Relaxed structures from a DFT study of CHOH adsorbed on Mo(321) precovered with 1.2 C6H6 per nm²

They can include metastable forms and reference structures, such as a clean host or a free molecule. Learned potentials proposed many of the starting structures, and made any amorphous part.

A slab (C13H14Mo99O), relaxed in rev-vdW-DF2 with the first 45 atoms held:
127
Lattice="13.6343 0 0 -5.9991 12.2436 0 0 0 25" pbc="T T F"
Mo 0 0 6
Mo 2.363 1.36 6
Mo 4.727 2.721 6
Mo 7.09 4.081 6
Mo 9.453 5.442 6
Mo -1.818 6.802 6
Mo 0.545 8.162 6
Mo 2.909 9.523 6
Mo 5.272 10.883 6
Mo 9.271 0.291 6.841
Mo 11.635 1.652 6.841
Mo 0.364 3.012 6.841
Mo 2.727 4.373 6.841
Mo 5.09 5.733 6.841
Mo 7.453 7.093 6.841
Mo -3.818 8.454 6.841
Mo -1.454 9.814 6.841
Mo 0.909 11.175 6.841
Mo 4.908 0.583 7.683
Mo 7.272 1.943 7.683
Mo 9.635 3.304 7.683
Mo -1.636 4.664 7.683
Mo 0.727 6.025 7.683
Mo 3.09 7.385 7.683
Mo 5.454 8.745 7.683
Mo 7.817 10.106 7.683
Mo -3.454 11.466 7.683
Mo 0.545 0.875 8.525
Mo 2.909 2.235 8.525
Mo 5.272 3.595 8.525
Mo 7.635 4.956 8.525
Mo 9.998 6.316 8.525
Mo -1.272 7.677 8.525
Mo 1.091 9.037 8.525
Mo 3.454 10.397 8.525
Mo 5.817 11.758 8.525
Mo 9.817 1.166 9.366
Mo 12.18 2.526 9.366
Mo 0.909 3.887 9.366
Mo 3.272 5.247 9.366
Mo 5.636 6.608 9.366
Mo 7.999 7.968 9.366
Mo -3.272 9.328 9.366
Mo -0.909 10.689 9.366
Mo 1.454 12.049 9.366
Mo 3.095 0.11 10.215
Mo 5.458 1.472 10.214
Mo 7.82 2.834 10.215
Mo 10.185 4.195 10.214
Mo -1.092 5.548 10.216
Mo 1.273 6.919 10.213
Mo 3.646 8.276 10.219
Mo 6.007 9.648 10.212
Mo -5.263 10.999 10.216
Mo 5.841 4.482 11.037
Mo 8.205 5.852 11.045
Mo -0.718 8.57 11.028
Mo 12.378 0.432 11.082
Mo 1.111 1.78 11.072
Mo 3.481 3.135 11.066
Mo -3.078 7.222 11.088
Mo 1.648 9.931 11.076
Mo 4.026 11.306 11.063
Mo 8.013 0.697 11.891
Mo 10.37 2.073 11.876
Mo -0.893 3.447 11.921
Mo 1.477 4.798 11.899
Mo 3.828 6.126 11.877
Mo 6.207 7.473 11.861
Mo 8.564 8.867 11.927
Mo -2.697 10.23 11.916
Mo -0.343 11.588 11.907
Mo 8.389 3.714 12.726
Mo 4.204 9.125 12.728
Mo 6.558 10.511 12.735
Mo 3.656 0.988 12.779
Mo 6.01 2.368 12.762
Mo 10.707 5.089 12.794
Mo -0.525 6.44 12.772
Mo 1.848 7.775 12.76
Mo -4.7 11.87 12.791
Mo 12.917 1.282 13.541
Mo 1.613 2.617 13.478
Mo 3.963 3.974 13.462
Mo 6.371 5.401 13.541
Mo -2.54 8.064 13.485
Mo 2.193 10.773 13.473
Mo -0.225 9.374 13.556
Mo 4.539 12.185 13.606
Mo 8.692 6.648 13.659
Mo 6.154 0.162 14.248
Mo -0.326 4.309 14.219
Mo 2.036 5.63 14.248
Mo 6.664 8.477 14.235
Mo 8.48 1.571 14.256
Mo 10.893 2.951 14.285
Mo 4.38 6.91 14.296
Mo -4.507 9.684 14.262
Mo -2.255 11.073 14.263
C 0.798 10.352 15.158
H 2.221 8.992 15.406
C 12.135 0.279 15.647
C 7.536 5.676 15.653
O 2.086 9.938 15.682
H 7.029 11.894 15.707
C 4.863 11.863 15.821
H 7.819 4.642 15.868
C 6.093 5.99 15.851
C 8.567 6.672 15.887
H 0.364 11.049 15.949
C 9.694 0.418 16.013
C 12.266 1.684 16.004
H 4.823 10.795 16.033
C 8.155 8.06 16.105
C 9.797 1.868 16.233
C 5.754 7.387 16.211
H -0.384 2.036 16.324
H 9.534 6.343 16.276
C 11.122 2.447 16.416
H 5.539 5.202 16.372
C 6.793 8.358 16.45
H 2.808 12.136 16.377
H 8.933 8.752 16.489
H 4.803 7.567 16.739
H 8.986 2.345 16.8
H 6.551 9.307 16.934
H 11.251 3.31 17.072

A slab (C13H14Mo99O), relaxed in rev-vdW-DF2 with the first 45 atoms held:
127
Lattice="13.6343 0 0 -5.9991 12.2436 0 0 0 25" pbc="T T F"
Mo 0 0 6
Mo 2.363 1.36 6
Mo 4.727 2.721 6
Mo 7.09 4.081 6
Mo 9.453 5.442 6
Mo -1.818 6.802 6
Mo 0.545 8.162 6
Mo 2.909 9.523 6
Mo 5.272 10.883 6
Mo 9.271 0.291 6.841
Mo 11.635 1.652 6.841
Mo 0.364 3.012 6.841
Mo 2.727 4.373 6.841
Mo 5.09 5.733 6.841
Mo 7.453 7.093 6.841
Mo -3.818 8.454 6.841
Mo -1.454 9.814 6.841
Mo 0.909 11.175 6.841
Mo 4.908 0.583 7.683
Mo 7.272 1.943 7.683
Mo 9.635 3.304 7.683
Mo -1.636 4.664 7.683
Mo 0.727 6.025 7.683
Mo 3.09 7.385 7.683
Mo 5.454 8.745 7.683
Mo 7.817 10.106 7.683
Mo -3.454 11.466 7.683
Mo 0.545 0.875 8.525
Mo 2.909 2.235 8.525
Mo 5.272 3.595 8.525
Mo 7.635 4.956 8.525
Mo 9.998 6.316 8.525
Mo -1.272 7.677 8.525
Mo 1.091 9.037 8.525
Mo 3.454 10.397 8.525
Mo 5.817 11.758 8.525
Mo 9.817 1.166 9.366
Mo 12.18 2.526 9.366
Mo 0.909 3.887 9.366
Mo 3.272 5.247 9.366
Mo 5.636 6.608 9.366
Mo 7.999 7.968 9.366
Mo -3.272 9.328 9.366
Mo -0.909 10.689 9.366
Mo 1.454 12.049 9.366
Mo 3.09 0.121 10.219
Mo 5.454 1.479 10.218
Mo 7.823 2.831 10.22
Mo 10.184 4.197 10.212
Mo -1.098 5.564 10.214
Mo 1.269 6.916 10.212
Mo 3.639 8.272 10.221
Mo 6.004 9.632 10.218
Mo -5.267 11.004 10.202
Mo 12.388 0.41 11.043
Mo 8.213 5.851 11.039
Mo -3.07 7.218 11.039
Mo 4.018 11.285 11.036
Mo 1.105 1.784 11.087
Mo 3.481 3.148 11.075
Mo 5.844 4.507 11.07
Mo -0.716 8.582 11.085
Mo 1.668 9.938 11.07
Mo 8.005 0.691 11.875
Mo 10.377 2.034 11.864
Mo -0.901 3.429 11.928
Mo 1.442 4.789 11.868
Mo 3.811 6.135 11.914
Mo 6.192 7.488 11.87
Mo 8.563 8.852 11.866
Mo -2.713 10.236 11.929
Mo -0.347 11.604 11.9
Mo 8.381 3.712 12.748
Mo 10.741 5.071 12.741
Mo 6.573 10.487 12.722
Mo 3.66 0.989 12.797
Mo 6.037 2.34 12.77
Mo -0.545 6.421 12.792
Mo 1.829 7.765 12.755
Mo 4.234 9.129 12.784
Mo -4.732 11.909 12.785
Mo 6.324 5.356 13.449
Mo 1.643 2.68 13.465
Mo 3.991 3.974 13.477
Mo -0.18 9.422 13.474
Mo 2.136 10.764 13.47
Mo 4.543 12.2 13.528
Mo 12.882 1.202 13.644
Mo 8.738 6.788 13.551
Mo -2.558 8.02 13.62
Mo 6.228 0.18 14.249
Mo 10.838 3.02 14.239
Mo -2.129 11.048 14.25
Mo 8.557 1.467 14.293
Mo -0.337 4.234 14.26
Mo 1.983 5.637 14.317
Mo 4.418 7.027 14.321
Mo 6.784 8.289 14.305
Mo -4.59 9.876 14.252
C 11.722 0.214 15.648
C 9.93 7.104 15.657
H 1.731 7.833 15.71
C 10.278 0.51 15.839
C 12.737 1.225 15.877
H 10.232 6.08 15.883
C 3.189 6.479 15.926
C 8.483 7.398 15.856
C -2.694 8.123 15.868
H 6.019 11.425 15.852
C 12.31 2.603 16.122
C -3.13 9.501 16.118
H 0.086 0.912 16.24
C 9.92 1.905 16.2
O 1.847 6.972 16.183
C 8.123 8.789 16.23
H -1.718 7.81 16.253
H 7.939 6.601 16.376
H 3.731 11.958 16.355
C 10.946 2.883 16.461
H -0.553 3.302 16.505
C -4.49 9.77 16.483
H -2.359 10.203 16.499
H 8.962 2.073 16.721
H 3.447 5.821 16.772
H 7.163 8.945 16.752
H 10.686 3.826 16.948
H -4.752 10.716 16.961

A slab (C13H14Mo99O), relaxed in rev-vdW-DF2 with the first 45 atoms held:
127
Lattice="13.6343 0 0 -5.9991 12.2436 0 0 0 25" pbc="T T F"
Mo 0 0 6
Mo 2.363 1.36 6
Mo 4.727 2.721 6
Mo 7.09 4.081 6
Mo 9.453 5.442 6
Mo -1.818 6.802 6
Mo 0.545 8.162 6
Mo 2.909 9.523 6
Mo 5.272 10.883 6
Mo 9.271 0.291 6.841
Mo 11.635 1.652 6.841
Mo 0.364 3.012 6.841
Mo 2.727 4.373 6.841
Mo 5.09 5.733 6.841
Mo 7.453 7.093 6.841
Mo -3.818 8.454 6.841
Mo -1.454 9.814 6.841
Mo 0.909 11.175 6.841
Mo 4.908 0.583 7.683
Mo 7.272 1.943 7.683
Mo 9.635 3.304 7.683
Mo -1.636 4.664 7.683
Mo 0.727 6.025 7.683
Mo 3.09 7.385 7.683
Mo 5.454 8.745 7.683
Mo 7.817 10.106 7.683
Mo -3.454 11.466 7.683
Mo 0.545 0.875 8.525
Mo 2.909 2.235 8.525
Mo 5.272 3.595 8.525
Mo 7.635 4.956 8.525
Mo 9.998 6.316 8.525
Mo -1.272 7.677 8.525
Mo 1.091 9.037 8.525
Mo 3.454 10.397 8.525
Mo 5.817 11.758 8.525
Mo 9.817 1.166 9.366
Mo 12.18 2.526 9.366
Mo 0.909 3.887 9.366
Mo 3.272 5.247 9.366
Mo 5.636 6.608 9.366
Mo 7.999 7.968 9.366
Mo -3.272 9.328 9.366
Mo -0.909 10.689 9.366
Mo 1.454 12.049 9.366
Mo 3.093 0.121 10.217
Mo 5.454 1.481 10.218
Mo 7.82 2.838 10.22
Mo 10.178 4.2 10.219
Mo -1.093 5.557 10.209
Mo 1.271 6.915 10.211
Mo 3.64 8.273 10.215
Mo 6.003 9.637 10.216
Mo -5.264 10.997 10.219
Mo 12.396 0.414 11.067
Mo 1.107 1.777 11.084
Mo 3.468 3.146 11.079
Mo 5.845 4.508 11.071
Mo 8.208 5.861 11.056
Mo -3.077 7.223 11.082
Mo -0.706 8.581 11.064
Mo 1.667 9.938 11.065
Mo 4.028 11.294 11.075
Mo 8.013 0.711 11.895
Mo 10.38 2.037 11.883
Mo -0.914 3.425 11.868
Mo 1.425 4.784 11.872
Mo 3.809 6.13 11.9
Mo 6.205 7.495 11.882
Mo 8.546 8.868 11.867
Mo -2.711 10.24 11.914
Mo -0.333 11.595 11.896
Mo 10.734 5.053 12.725
Mo 3.654 0.982 12.782
Mo 6.015 2.346 12.764
Mo 8.38 3.702 12.755
Mo -0.548 6.417 12.774
Mo 1.841 7.753 12.765
Mo 4.224 9.105 12.789
Mo 6.573 10.521 12.754
Mo -4.714 11.857 12.756
Mo 6.312 5.343 13.444
Mo 1.644 2.675 13.521
Mo 3.984 3.993 13.465
Mo -2.538 8.075 13.537
Mo -0.189 9.406 13.47
Mo 2.145 10.733 13.491
Mo 4.483 12.095 13.458
Mo 12.896 1.276 13.604
Mo 8.72 6.708 13.609
Mo 6.206 0.155 14.224
Mo 8.549 1.527 14.221
Mo -2.131 11.078 14.222
Mo 10.841 2.869 14.253
Mo -0.409 4.279 14.278
Mo 1.995 5.649 14.307
Mo 4.383 7.018 14.329
Mo 6.714 8.383 14.27
Mo -4.538 9.732 14.286
C 0.904 1.675 15.635
C -3.292 7.08 15.628
H 1.822 1.08 15.681
H -2.389 6.462 15.668
C -0.335 0.961 15.813
C 9.083 6.393 15.818
H 1.661 7.762 15.778
C 3.183 6.463 15.947
C 12.096 1.708 16.013
C 0.981 3.084 15.992
H 9.075 5.326 16.046
C 7.909 7.174 16.043
C -3.173 8.477 16.014
H 7.318 12.136 16.029
C -1.492 3.161 16.241
O 1.819 6.892 16.223
H 1.952 3.477 16.309
C 7.992 8.624 16.26
H -2.189 8.835 16.333
H 11.229 1.152 16.381
C -0.194 3.796 16.412
H 7.024 6.646 16.411
C -4.323 9.225 16.428
H 11.312 3.606 16.807
H 3.472 5.805 16.783
H 7.175 9.091 16.826
H -0.093 4.685 17.039
H -4.201 10.088 17.086

A slab (C13H14Mo99O), relaxed in rev-vdW-DF2 with the first 45 atoms held:
127
Lattice="13.6343 0 0 -5.9991 12.2436 0 0 0 25" pbc="T T F"
Mo 0 0 6
Mo 2.363 1.36 6
Mo 4.727 2.721 6
Mo 7.09 4.081 6
Mo 9.453 5.442 6
Mo -1.818 6.802 6
Mo 0.545 8.162 6
Mo 2.909 9.523 6
Mo 5.272 10.883 6
Mo 9.271 0.291 6.841
Mo 11.635 1.652 6.841
Mo 0.364 3.012 6.841
Mo 2.727 4.373 6.841
Mo 5.09 5.733 6.841
Mo 7.453 7.093 6.841
Mo -3.818 8.454 6.841
Mo -1.454 9.814 6.841
Mo 0.909 11.175 6.841
Mo 4.908 0.583 7.683
Mo 7.272 1.943 7.683
Mo 9.635 3.304 7.683
Mo -1.636 4.664 7.683
Mo 0.727 6.025 7.683
Mo 3.09 7.385 7.683
Mo 5.454 8.745 7.683
Mo 7.817 10.106 7.683
Mo -3.454 11.466 7.683
Mo 0.545 0.875 8.525
Mo 2.909 2.235 8.525
Mo 5.272 3.595 8.525
Mo 7.635 4.956 8.525
Mo 9.998 6.316 8.525
Mo -1.272 7.677 8.525
Mo 1.091 9.037 8.525
Mo 3.454 10.397 8.525
Mo 5.817 11.758 8.525
Mo 9.817 1.166 9.366
Mo 12.18 2.526 9.366
Mo 0.909 3.887 9.366
Mo 3.272 5.247 9.366
Mo 5.636 6.608 9.366
Mo 7.999 7.968 9.366
Mo -3.272 9.328 9.366
Mo -0.909 10.689 9.366
Mo 1.454 12.049 9.366
Mo 3.092 0.122 10.206
Mo 5.455 1.479 10.219
Mo 7.823 2.829 10.216
Mo 10.185 4.197 10.208
Mo -1.093 5.557 10.224
Mo 1.272 6.92 10.214
Mo 3.638 8.269 10.224
Mo 5.996 9.638 10.222
Mo -5.271 10.999 10.209
Mo 12.376 0.41 11.038
Mo -3.062 7.217 11.04
Mo -0.706 8.577 11.042
Mo 4.016 11.287 11.042
Mo 1.104 1.774 11.082
Mo 3.484 3.149 11.07
Mo 5.847 4.509 11.068
Mo 8.22 5.857 11.067
Mo 1.652 9.937 11.093
Mo 8.006 0.692 11.88
Mo 10.378 2.044 11.876
Mo -0.907 3.42 11.926
Mo 1.449 4.787 11.862
Mo 3.829 6.134 11.918
Mo 6.205 7.514 11.889
Mo 8.555 8.858 11.87
Mo -2.714 10.21 11.863
Mo -0.36 11.59 11.929
Mo 6.582 10.488 12.741
Mo 3.644 1.009 12.773
Mo 6.053 2.326 12.786
Mo 8.389 3.688 12.762
Mo 10.743 5.106 12.771
Mo -0.516 6.406 12.754
Mo 1.816 7.775 12.761
Mo 4.211 9.144 12.791
Mo -4.741 11.874 12.757
Mo 1.641 2.675 13.464
Mo 4.001 3.968 13.47
Mo 6.332 5.325 13.48
Mo 8.688 6.702 13.464
Mo -2.54 8.152 13.534
Mo 2.167 10.798 13.466
Mo 4.546 12.212 13.537
Mo 12.889 1.195 13.625
Mo -0.197 9.372 13.631
Mo -0.324 4.228 14.248
Mo 6.785 8.338 14.237
Mo -2.273 11.214 14.238
Mo 6.235 0.157 14.264
Mo 8.585 1.487 14.323
Mo 10.845 3.054 14.255
Mo 2.003 5.625 14.314
Mo 4.432 6.999 14.306
Mo -4.528 9.641 14.3
C 11.744 0.232 15.641
H 1.8 7.82 15.621
C -1.361 8.439 15.646
C 10.302 0.538 15.847
C -2.812 8.724 15.843
C 12.764 1.241 15.857
C 3.212 6.454 15.918
H -1.053 7.419 15.892
C -0.357 9.465 15.874
H 6.038 11.445 15.856
C 12.343 2.619 16.115
C -0.807 10.85 16.084
H 0.111 0.919 16.222
C 9.953 1.931 16.221
O 1.885 6.992 16.158
C -3.179 10.111 16.218
H -3.351 7.922 16.36
H 0.566 9.172 16.382
H 3.755 11.985 16.361
C 10.987 2.903 16.474
H -0.512 3.314 16.489
C -2.169 11.105 16.458
H -0.042 11.558 16.471
H -4.14 10.266 16.738
H 9.001 2.099 16.753
H 3.451 5.806 16.776
H -2.441 12.061 16.912
H 10.734 3.853 16.951
